Simulation summary

1. In4GeTe5 (I4/m): r²SCAN+rVV10 formation energy -0.31 eV/atom
2. BeHgGeSiAs4 (I-4): HSEsol formation energy -0.13 eV/atom
3. Ga3Ge2AsSe3 (P2_1): r²SCANh formation energy -0.45 eV/atom
4. Al8C5S2 (P-3m1): rev-vdW-DF2 formation energy -0.41 eV/atom
5. bismuth vanadate (BiVO4) (R3m): DFT-r2SCAN formation energy -1.99 eV/atom
6. NaLaThRuAsO2Te (P4/nmm): DFT-r2SCAN formation energy -2.25 eV/atom
7. LiSb3O8 (P2_1/c): DFT-r2SCAN formation energy -1.65 eV/atom
8. Cu2ThO4 (copper thorium oxide) (I4_1/a): r²SCAN+U formation energy -2.23 eV/atom
9. Tl4MgNb2O8 (thallium magnesium niobium oxide) (C2/m): DFT-HSE06 formation energy -1.92 eV/atom
10. Heusler Co2TaAl: DFT-r2SCAN formation energy -0.50 eV/atom
11. AlNbO3 (Pmn21): DFT-r2SCAN formation energy -2.90 eV/atom
12. ScHf3B8 (P6/mmm): DFT-r2SCAN formation energy -1.06 eV/atom
13. Na2InHf2N4F (R-3m): DFT-HSE06 formation energy -1.40 eV/atom
14. LiNb(BO3)2 (R-3): r²SCANh formation energy -2.65 eV/atom
15. Tl2InGaTe4 (thallium indium gallium telluride) (P4_2/mcm): r²SCAN+rVV10 formation energy -0.46 eV/atom
16. Li5Sr3Si4 (lithium strontium silicide) (P-6): r²SCAN+rVV10 formation energy -0.20 eV/atom